DFT results

| compound | space group | system | method | remark | result |
|---|---|---|---|---|---|
| CoS | I4/m | - | DFT (r2SCAN) | - | density of states within about 0.2 eV of the Fermi energy 0.684 states/eV per atom |
| Hf4Al3 | P6/mmm | - | DFT (LDA) | - | density of states within about 0.2 eV of the Fermi energy 0.434 states/eV per atom |
| hexagonal Ge₂SiTi₆ | P-62m, #189 | - | WC | - | density of states within about 0.2 eV of the Fermi energy 0.557 states/eV per atom |
| HfPd2Se6 | C2/m | -2% biaxial strain in the (010) plane | DFT (r2SCAN) | - | density of states within about 0.2 eV of the Fermi energy 0.122 states/eV per atom |
| cubic intermetallic NbCu₃ | Pm-3m, #221 | - | DFT (r2SCAN) | - | density of states within about 0.2 eV of the Fermi energy 0.933 states/eV per atom; average electron speed at the Fermi level 2.952 10⁵ m/s; spin polarisation near the Fermi level -24.69 % |
| monoclinic Cu₅S (copper sulfide) | C2/m, #12 | - | DFT (r2SCAN) | - | density of states within about 0.2 eV of the Fermi energy 0.265 states/eV per atom; Voigt–Reuss–Hill shear modulus 27.53 GPa; E_VRH 76.40 GPa; Hill-averaged Poisson ratio 0.388; polycrystalline longitudinal elastic wave velocity vl 4.359 km/s; polycrystalline transverse sound velocity 1.869 km/s |
| trigonal CMg₂NTi₄ | P-3m1, #164 | [0001] axis strained uniaxially by -3% | DFT (r2SCAN) | - | density of states within about 0.2 eV of the Fermi energy 0.593 states/eV per atom; E_strain 9.294 meV/atom; uniaxial stress (tension positive) -6.574 GPa |
| monoclinic TiPtGe (titanium platinum germanide) | P2₁/m, #11 | lattice fixed to that of VPtGe | DFT (r2SCAN) | - | density of states within about 0.2 eV of the Fermi energy 0.569 states/eV per atom; Voigt–Reuss–Hill shear modulus 75.18 GPa; E_VRH 203.0 GPa; Hill-averaged Poisson ratio 0.350; polycrystalline longitudinal elastic wave velocity vl 5.199 km/s; polycrystalline transverse sound velocity 2.496 km/s |
| tetragonal Br₄Cs₂I₂Ta | I4/mmm, #139 | - | DFT (r2SCAN) | doubtful: a missing or small moment may come from starting with too little spin, or none | density of states within about 0.2 eV of the Fermi energy 1.052 states/eV per atom |
| tetragonal intermetallic FeCoNi₂ | I4/mmm, #139 | +2.4% biaxial (001) strain at constant perpendicular cell length | optPBE-vdW | - | density of states within about 0.2 eV of the Fermi energy 0.729 states/eV per atom; average electron speed at the Fermi level 3.215 10⁵ m/s; spin polarisation near the Fermi level -57.16 %; maximum site-projected spin moment 2.782 Bohr magnetons; E_strain 15.83 meV/atom; mean in-plane stress σ∥ (positive = tensile) 9.004 GPa |
| tetragonal FeAgO₄ (iron silver oxide) | I-4, #82 | (100) biaxial strain, ε = -0.8% | r2SCAN+rVV10 | - | density of states within about 0.2 eV of the Fermi energy 0.343 states/eV per atom; spin polarisation near the Fermi level 60.74 %; maximum site-projected spin moment 1.099 Bohr magnetons |
| monoclinic Hf₂S₃ (hafnium sulfide) | C2/m, #12 | - | optPBE-vdW | - | density of states within about 0.2 eV of the Fermi energy 0.427 states/eV per atom |
| tetragonal intermetallic Ti₅Ru₃ | P4/mmm, #123 | (100) biaxial strain, ε = +1.6% | DFT (r2SCAN) | - | density of states within about 0.2 eV of the Fermi energy 0.707 states/eV per atom; E_strain 9.504 meV/atom; mean in-plane stress σ∥ (positive = tensile) 6.140 GPa |
| tetragonal Y₂BiO₂ (yttrium bismuth oxide) | I4/mmm, #139 | [100] axis strained uniaxially by +1.2% | SCAN | - | density of states within about 0.2 eV of the Fermi energy 0.116 states/eV per atom |
| hexagonal ordered Ta₀.₅Nb₀.₅C | P-6m2, #187 | external pressure of 20 GPa | SCAN | - | density of states within about 0.2 eV of the Fermi energy 0.339 states/eV per atom; average electron speed at the Fermi level 4.985 10⁵ m/s |
| tetragonal intermetallic PtTi₄Al₅ | P4/m, #83 | [001] axis strained uniaxially by +2.4% | r2SCAN-L | - | density of states within about 0.2 eV of the Fermi energy 0.586 states/eV per atom; E_strain 1.850 meV/atom; uniaxial stress (tension positive) 1.403 GPa |
| rhombohedral germanium antimonide | R3m, #160 | - | mBEEF | - | density of states within about 0.2 eV of the Fermi energy 0.063 states/eV per atom |
| monoclinic CMoSi₂WY₂ | Cm, #8 | [001] axis strained uniaxially by +2% | SOGGA11 | - | density of states within about 0.2 eV of the Fermi energy 0.279 states/eV per atom; E_strain 3.210 meV/atom; uniaxial stress (tension positive) 3.025 GPa |
| ZrTiSe3Te | Cm | -1% biaxial strain in the (100) plane | hybrid DFT (HSE06) | - | density of states within about 0.2 eV of the Fermi energy 0.077 states/eV per atom |
| cubic CaCrF₆ (calcium chromium fluoride) | Fm-3m, #225 | lattice fixed to that of CaTiF₆ | vdW-DF-C09 | - | density of states within about 0.2 eV of the Fermi energy 0.954 states/eV per atom; spin polarisation near the Fermi level 100 %; maximum site-projected spin moment 1.806 Bohr magnetons |
| hexagonal CoHf₃SSeTi₃ | P-6, #174 | (0001) biaxial strain, ε = +0.8% | TM | - | density of states within about 0.2 eV of the Fermi energy 0.605 states/eV per atom |
| orthorhombic intermetallic TaRhCoPt | Pmmm, #47 | [001] axis strained uniaxially by +1% | r2SCAN-L | - | density of states within about 0.2 eV of the Fermi energy 0.329 states/eV per atom; average electron speed at the Fermi level 3.918 10⁵ m/s; spin polarisation near the Fermi level -67.05 %; maximum site-projected spin moment 0.924 Bohr magnetons |
| Co3SiGe2 | P-3m1 | - | DFT (r2SCAN) | - | density of states within about 0.2 eV of the Fermi energy 0.206 states/eV per atom; spin polarisation near the Fermi level 33.38 %; maximum site-projected spin moment 0.977 Bohr magnetons |
| tetragonal intermetallic Ta₅AgIn₄ | P4/mmm, #123 | lattice fixed to that of Hf₅AgIn₄ | WC | - | density of states within about 0.2 eV of the Fermi energy 0.626 states/eV per atom |